Computed values

Crystal; Symmetry; System; Functional; Remark; Result
BiRuO3; R3m, No. 160; -; PBEsol; -; "density of states within about 0.2 eV of the Fermi energy 0.592 states/eV per atom; degree of spin polarisation around EF 1.81 %; maximum local spin moment 0.133 μB"
ZrTi3Si2Ge2; Pm; at 12 GPa; LDA; -; density of states within about 0.2 eV of the Fermi energy 0.370 states/eV per atom
Ni3Cu4; I4/mmm, No. 139; P = 8 GPa; r2SCAN; -; "density of states within about 0.2 eV of the Fermi energy 0.733 states/eV per atom; degree of spin polarisation around EF -40.89 %; maximum local spin moment 0.537 μB"
Ba2PbGeO6; P4/mmm, No. 123; with the lattice vectors of Ba2PbSnO6; PBEsol; -; density of states within about 0.2 eV of the Fermi energy 0.410 states/eV per atom
VNbSe4; Cmmm, No. 65; -2% isotropic strain within the (001) plane; PBEsol; -; "density of states within about 0.2 eV of the Fermi energy 0.739 states/eV per atom; degree of spin polarisation around EF 17.08 %; maximum local spin moment 0.456 μB; energy relative to the unstrained structure 10.68 meV atom⁻¹; avg. in-plane stress (+ = tension) -3.997 GPa"
Al2PN; P-4m2; -; PBE; doubtful; density of states within about 0.2 eV of the Fermi energy 0.081 states/eV per atom
Ti5CN4; R-3m, No. 166; -; PBEsol; -; density of states within about 0.2 eV of the Fermi energy 0.390 states/eV per atom
HfTaC2; R-3m; -0.5% biaxial strain in the (0001) plane; PBE; -; "density of states within about 0.2 eV of the Fermi energy 0.225 states/eV per atom; energy relative to the unstrained structure 1.115 meV atom⁻¹; avg. in-plane stress (+ = tension) -2.994 GPa"